[N12] RhTlLi2O4 in P2/m, monoclinic (remark: doubtful: it includes the strain energy of another functional's geometry): formation energy from the elements = -1.10 eV/atom
[GGA-PBEsol] Zr2Si2TeSe in P4mm, tetragonal: formation energy from the elements = -1.02 eV/atom
[r2SCAN+SOC] ZnPd7 in I4/mmm, tetragonal: formation energy from the elements = -0.18 eV/atom
[GGA-PBEsol] CaMg3O4 in Cmmm: formation energy from the elements = -2.80 eV/atom
[SG4] BaSr2CaSe2S2 in P2/m (remark: doubtful: it includes the strain energy of another functional's geometry): formation energy from the elements = -1.98 eV/atom
[r2SCAN+rVV10] Sc5YSe3S3 in Cm, monoclinic: formation energy from the elements = -2.07 eV/atom
[GGA-PBEsol] CoB2O4 in C2/c, monoclinic (remark: not the ground state): formation energy from the elements = -1.96 eV/atom
[optPBE-vdW] AgYP in P-6m2, hexagonal: formation energy from the elements = -0.74 eV/atom
[GGA-PBEsol] Ba4Zn2SbAsBi2 in Cm, monoclinic: formation energy from the elements = -0.80 eV/atom
[WC] ordered Ge0.75Sn0.25 in P-6m2, hexagonal (remark: doubtful: it includes the strain energy of another functional's geometry): formation energy from the elements = 0.05 eV/atom
[PBEsol+SOC] Au2AgCuIn2 in P-4m2 (remark: doubtful: it includes the strain energy of another functional's geometry): formation energy from the elements = -0.02 eV/atom
[HSE06 hybrid DFT] InMoOCl4 in C2, monoclinic (remark: doubtful: it includes the strain energy of another functional's geometry): formation energy from the elements = -1.16 eV/atom
[r2SCAN meta-GGA] Hg3Zn3S2Te4 in P3m1: formation energy from the elements = -0.37 eV/atom
[HSE06 hybrid DFT] Al9RhMo2 in P312, trigonal: formation energy from the elements = -0.34 eV/atom
[GGA-PBEsol] InMgSrLa in F-43m, cubic: formation energy from the elements = -0.29 eV/atom
[vdW-DF-cx] Ta2WV2 in R-3m, rhombohedral (remark: doubtful: it includes the strain energy of another functional's geometry): formation energy from the elements = 0.01 eV/atom
[HSE06+D3(BJ)] Sn3SeS5 in R3, rhombohedral: formation energy from the elements = -0.59 eV/atom
[r2SCAN+rVV10] Cu2CdSiSe4 in I-42m, tetragonal: formation energy from the elements = -0.46 eV/atom
[GGA-PBEsol] NiPtCuAl in Pmmm: formation energy from the elements = -0.57 eV/atom
[PET-MAD-S 1.6 (machine-learned potential)] Al2CuPt2Ru in P-4m2, tetragonal: formation energy from the elements = -0.27 eV/atom
[PET-OMAD-S+D3(BJ) (machine-learned potential)] AlGaIn4P6 in P3m1, trigonal: formation energy from the elements = -0.22 eV/atom
[r2SCAN+rVV10] NiZrTi in I4mm, tetragonal: formation energy from the elements = -0.24 eV/atom
[r2SCAN+rVV10] Sn3TeSe8 in R-3m, rhombohedral: formation energy from the elements = -0.32 eV/atom
[HSE06 hybrid DFT] AlGa2P3 in Pmm2, orthorhombic (remark: doubtful: it includes the strain energy of another functional's geometry): formation energy from the elements = -0.59 eV/atom
[DFT-LDA] Ag2LaGeSi in I4mm, tetragonal: formation energy from the elements = -0.52 eV/atom
[r2SCAN meta-GGA] ZnMg3Si2S8 in R-3m, rhombohedral: formation energy from the elements = -1.07 eV/atom
[GGA-PBEsol] TaLa2NaS3O3 in Pc, monoclinic: formation energy from the elements = -2.37 eV/atom
[GGA-PBEsol] TaTi3CN3 in P-6m2: formation energy from the elements = -1.34 eV/atom
[WC] CuPt2Fe in P4/mmm, tetragonal (remark: doubtful: it includes the strain energy of another functional's geometry): formation energy from the elements = -0.20 eV/atom
[rSCAN] SnGeO3 in R3m (remark: doubtful: it includes the strain energy of another functional's geometry): formation energy from the elements = -1.44 eV/atom
[r2SCAN meta-GGA] TaRhAgCu in F-43m: formation energy from the elements = 0.10 eV/atom
[AM05] ordered Sc0.625Ga0.375N in Pmmm, orthorhombic (remark: doubtful: it includes the strain energy of another functional's geometry): formation energy from the elements = -1.45 eV/atom